monoclinic ordered Ge₀.₂Si₀.₈ (space group C2/m, no. 12) by PET-OMat-S (machine-learned potential) → volume 21.0 Å³/atom
trigonal Al₄TeSe₂S (space group P3m1, no. 156) by PET-MAD-S 1.6+D3(BJ) (machine-learned potential) → formation energy -0.74 eV/atom
monoclinic PtZrS₄ (space group P2/m, no. 10), +1.2% axial strain in the [010] direction by MACE-MPA-0+D3(BJ) (machine-learned potential) → energy relative to the unstrained cell 1.263 meV/atom, uniaxial stress, positive in tension 1.676 GPa
monoclinic ZrHf₃S₆Se₂ (space group Pm, no. 6), (001) plane strained biaxially by +4.5%, remaining dimensions unchanged by hybrid DFT (HSE06) → calculated smallest direct gap 1.698 eV